When tetragonal Cr-Ni compound CrNi₅ (space group P4/mmm) is calculated with WC, the electronic density of states near the Fermi level (within about 0.2 eV) is 1.531 states/eV per atom, the spin polarization P close to the Fermi level is -48.01 % and the maximum site-projected spin moment is 0.627 μ_B. When tetragonal zirconium silver germanide (ZrAgGe₂) (space group P4/nmm) is calculated with hybrid DFT (HSE06) (remark: doubtful), the electronic density of states near the Fermi level (within about 0.2 eV) is 0.343 states/eV per atom. When RhCu7 (space group P-6m2) (at 7.5 GPa) is calculated with DFT-PBEsol, the electronic density of states near the Fermi level (within about 0.2 eV) is 0.391 states/eV per atom. We ran HSE03+SOC on trigonal Co-Ag-Cu-Al compound CoAgCu₂Al₆ (space group P3m1) and found that its electronic density of states near the Fermi level (within about 0.2 eV) is 0.160 states/eV per atom. When hexagonal zirconium ruthenium silicide (ZrRuSi) (space group P-62m) (applied [1-100]–[0001] shear of +1.2%) is calculated with DFT-PBEsol, the electronic density of states near the Fermi level (within about 0.2 eV) is 0.463 states/eV per atom, the strain energy per atom is 0.900 meV/atom and the shear stress component is 1.541 GPa. We ran PBEsol+SOC on rhombohedral potassium neodymium selenide (KNdSe₂) (space group R-3m) and found that its electronic density of states near the Fermi level (within about 0.2 eV) is 1.484 states/eV per atom, its maximum site-projected spin moment is 2.909 μ_B and its maximum magnitude of the site-projected orbital moment is 1.981 μ_B. When trigonal Ge₆SiC (space group P3m1) (-3.6% (0001) biaxial strain, out-of-plane dimension fixed) is calculated with N12, the electronic density of states near the Fermi level (within about 0.2 eV) is 0.088 states/eV per atom, the strain energy per atom is 34.62 meV/atom and the average in-plane stress (tensile positive) is -8.329 GPa. We ran hybrid DFT (HSE06) on tetragonal Ni-Ir-Cu compound NiIrCu₆ (space group P4/mmm) (+2% biaxial strain parallel to (001)) and found that its electronic density of states near the Fermi level (within about 0.2 eV) is 0.395 states/eV per atom. When tetragonal hafnium tantalum nitride (HfTa₂N) (space group P4/nmm) is calculated with r2SCAN-L, the electronic density of states near the Fermi level (within about 0.2 eV) is 0.675 states/eV per atom. We ran WC on trigonal titanium tungsten aluminum carbide (TiWAlC) (space group P-3m1) and found that its electronic density of states near the Fermi level (within about 0.2 eV) is 0.340 states/eV per atom. We ran LDA (VWN) on cubic Hf-Pd-Ni-Al compound HfPdNiAl (space group F-43m) and found that its electronic density of states near the Fermi level (within about 0.2 eV) is 0.658 states/eV per atom and its Fermi velocity averaged over the Fermi surface is 4.200 10⁵ m/s. When triclinic CaAg₂PbSSe₃ (space group P1) is calculated with DFT (r2SCAN), the electronic density of states near the Fermi level (within about 0.2 eV) is 0.454 states/eV per atom. When rhombohedral Ti-W-Cu compound Ti₃WCu₃ (space group R3m) is calculated with DFT-PBEsol, the electronic density of states near the Fermi level (within about 0.2 eV) is 0.965 states/eV per atom. When rhombohedral Mg-Ti-Ru compound MgTi₃Ru₄ (space group R-3m) is calculated with hybrid DFT (HSE06), the electronic density of states near the Fermi level (within about 0.2 eV) is 0.458 states/eV per atom. We ran PBEsol+D3(BJ)+SOC on Y2Pt2In (space group P4/mbm) (+1.5% biaxial strain in the (001) plane) (remark: doubtful) and found that its electronic density of states near the Fermi level (within about 0.2 eV) is 0.522 states/eV per atom. When AlGa3N2As2 (space group R3m) is calculated with DFT-PBEsol, the electronic density of states near the Fermi level (within about 0.2 eV) is 0.139 states/eV per atom. We ran DFT (r2SCAN) on Ti3Mo2Al (space group P4/mmm) and found that its electronic density of states near the Fermi level (within about 0.2 eV) is 0.953 states/eV per atom. We ran WC on Hf6PtAl2 (space group P-62m) and found that its electronic density of states near the Fermi level (within about 0.2 eV) is 0.878 states/eV per atom. When Sr2SnP2 (space group Immm) is calculated with hybrid DFT (HSE06), the electronic density of states near the Fermi level (within about 0.2 eV) is 0.218 states/eV per atom. When HfNi7 (space group P-6m2) (+3.6% shear strain between [1-100] and [0001]) is calculated with DFT (r2SCAN), the electronic density of states near the Fermi level (within about 0.2 eV) is 1.312 states/eV per atom, the spin polarization P close to the Fermi level is -71.82 % and the maximum site-projected spin moment is 0.662 μ_B. We ran DFT-PBEsol on orthorhombic vanadium molybdenum germanide (V₂MoGe₆) (space group C222) and found that its electronic density of states near the Fermi level (within about 0.2 eV) is 0.529 states/eV per atom, its GH is 117.5 GPa, its Young's modulus (Voigt–Reuss–Hill average) is 283.1 GPa, its isotropic Poisson ratio (VRH) is 0.205, its polycrystalline P-wave velocity is 6.254 km s⁻¹ and its transverse acoustic velocity vT in polycrystalline form is 3.810 km s⁻¹. When NiRh3Co4 (space group P4mm) (-1.5% uniaxial strain along [110]) is calculated with DFT-PBEsol, the electronic density of states near the Fermi level (within about 0.2 eV) is 1.440 states/eV per atom, the spin polarization P close to the Fermi level is -21.71 %, the maximum site-projected spin moment is 1.659 μ_B, the strain energy per atom is 1.996 meV/atom and the stress along the uniaxial loading direction (positive for tension) is -3.563 GPa. When hexagonal yttrium ruthenium tin germanide (Y₃RuSn₃Ge₂) (space group P-62m) (+0.75% axial strain in the [1-100] direction) is calculated with SG4, the electronic density of states near the Fermi level (within about 0.2 eV) is 0.537 states/eV per atom. We ran TM on trigonal hafnium tin platinum telluride (HfSnPtTe₆) (space group P3m1) (pressure: 1.5 GPa) and found that its electronic density of states near the Fermi level (within about 0.2 eV) is 0.341 states/eV per atom.